When K2O2Zn [#139] is calculated with DFT (PBEsol), the long-wavelength index of refraction (isotropic average) is 1.714 and the signed birefringence (nε − nω) is 0.120. We ran DFT (PBEsol) on AgAlO4Si [#82] and found that its long-wavelength index of refraction (isotropic average) is 1.772 and its signed birefringence (nε − nω) is -0.035. When ordered KMgP0.5As0.5 [#99] is calculated with DFT (PBEsol), the long-wavelength index of refraction (isotropic average) is 2.559. When NO3Y3 [#166] is calculated with DFT (PBEsol), the long-wavelength index of refraction (isotropic average) is 2.248 and the signed birefringence (nε − nω) is 0.087. We ran DFT (PBEsol) on Al3Ga4P7 [#160] and found that its long-wavelength index of refraction (isotropic average) is 3.095. When Ca2MgSe3 [#164] is calculated with DFT (PBEsol), the long-wavelength index of refraction (isotropic average) is 2.476 and the signed birefringence (nε − nω) is 0.007. When CsKLi2Se2 [P4mm] is calculated with DFT (PBEsol), the long-wavelength index of refraction (isotropic average) is 2.077 and the signed birefringence (nε − nω) is -0.053. When B5N4P [#82] is calculated with DFT (PBEsol), the long-wavelength index of refraction (isotropic average) is 2.416 and the signed birefringence (nε − nω) is -0.012.